compound  system  functional  remark  result
AlH₂(CH₂CHCH₂)* → AlH(CH₂CHCH₂)* + H* on the Al-terminated Ni₂Al₃(101̄1) surface  -  rev-vdW-DF2  the barrier may be too low, as DFT didn't follow the whole path  Al-H bond length in the transition state (breaking bond) 3.27 Å; magnitude of the TS imaginary frequency with the slab atoms held fixed 258 1/cm; ΔE_ZPE‡ for the forward reaction -0.11 eV
elementary step AlH(CH₃)₂* → Al(CH₃)₂* + H* on NiAl(110) (Al/Ni termination, PF₃ precoverage 3.2 nm⁻²)  slab area 0.94 × 10⁻¹⁴ cm² per cell  rev-vdW-DF2  -  Al-H bond length in the transition state (breaking bond) 2.19 Å; magnitude of the TS imaginary frequency with the slab atoms held fixed 196 1/cm; q_Bader(ads) at the TS 0.27 e; ΔE_ZPE‡ for the forward reaction -0.06 eV